CdSn3Mg2O6 (P4mm) by PBE+D3(BJ) -> average electron effective mass 0.75 m_0